[r²SCAN] Ir2ZnB2 [I4/mmm, No. 139]: bulk modulus = 247 GPa
[r2SCAN+U] Sr8Y3Cu8GaNb4O32 [Imm2, No. 44]: largest atomic moment = 0.61 μB, magnetisation = 0.00 T, lead of parallel spins over the best other order = -147 meV per magnetic atom
[r²SCAN] Ti4TaC4 [I4/m, No. 87], hydrogen at an interstitial site (H_i): change of the cell's net moment with one H atom added = 0.00 μB
[r²SCAN] Sr2HgIn3 [P3m1, No. 156]: density = 6.70 g/cm³, energy above competing phases = 29 meV/atom, cohesive energy = 2.46 eV/atom, states at Fermi level = 0.47 per eV per atom